Calculated properties

HSE06 gives CaIr2Sn2(110) surface (P4/nmm) (film thickness 6.5 Å) a DOS near EF (about ±0.2 eV) of 0.377 states/eV per atom.

optPBE-vdW gives TaNb2W3(110) surface (P4/mmm) (film thickness 9.1 Å) a DOS near EF (about ±0.2 eV) of 0.810 states/eV per atom.

PBEsol predicts that Rh3PtAl4 (P4/mmm) has a DOS near EF (about ±0.2 eV) of 0.309 states/eV per atom, a shear modulus (VRH average) of 81.07 GPa, an E_Hill of 215.4 GPa, an elastic constant C11 of 307.9 GPa, an elastic constant C12 of 143.5 GPa and an elastic constant C13 of 182.8 GPa.

HSEsol predicts that the (101) surface of YAuBi2 (P4/nmm) (8.3 Å film) has a DOS near EF (about ±0.2 eV) of 0.366 states/eV per atom.

vdW-DF-C09 gives the (10-10) surface of CuS2 (R-3m) (8.4 Å film) (remark: doubtful: the cells may differ in a second way, such as a distortion that only some of them made, so their differences needn't come from the stated change) a DOS near EF (about ±0.2 eV) of 0.355 states/eV per atom.

PBEsol predicts that Pt8Ag(0001) surface (P-31m) (film thickness 6.8 Å) has a DOS near EF (about ±0.2 eV) of 2.160 states/eV per atom.

LDA gives a (010) film of ZrTaC2 (about 9 Å thick) a DOS near EF (about ±0.2 eV) of 0.200 states/eV per atom.

HSE06 predicts that Mn4AlSnC2(11-20) surface (P-6m2) (film thickness 7.3 Å) (remark: not the ground state) has a DOS near EF (about ±0.2 eV) of 0.275 states/eV per atom, a spin polarization P close to the Fermi level of -0.95 % and a maximum local spin moment of 3.253 μB.

vdW-DF-cx predicts that Y3NiIn5(10-10) surface (P-62m) (film thickness 19.1 Å) has a DOS near EF (about ±0.2 eV) of 0.503 states/eV per atom.

WC gives Mg2ZnSi(010) surface (Amm2) (film thickness 7.8 Å) a DOS near EF (about ±0.2 eV) of 0.436 states/eV per atom.

r2SCAN predicts that ZrIrPtZn (I-4m2) has a DOS near EF (about ±0.2 eV) of 0.291 states/eV per atom and an average band velocity magnitude at EF of 7.783 10⁵ m/s.

r2SCAN gives CaCu2Si (R-3m) a DOS near EF (about ±0.2 eV) of 0.317 states/eV per atom and an average band velocity magnitude at EF of 7.104 10⁵ m/s.

AM05 gives a (10-10) film of Mg3RhCu2In3 (about 13 Å thick (on the ordered crystal's own axes)) a DOS near EF (about ±0.2 eV) of 0.375 states/eV per atom.

r2SCAN+D3(BJ) predicts that a two-dimensional crystal of Ta2Te3 (P2_1/m) (2-layer) has a DOS near EF (about ±0.2 eV) of 0.318 states/eV per atom.

SG4 gives the (11-20) surface of La2Ag2SiSn (P3m1) (9.3 Å film) (remark: doubtful) a DOS near EF (about ±0.2 eV) of 0.422 states/eV per atom.

AM05 predicts that La3Pt2CuIn3(10-10) surface (P-62m) (film thickness 13.3 Å) has a DOS near EF (about ±0.2 eV) of 0.730 states/eV per atom.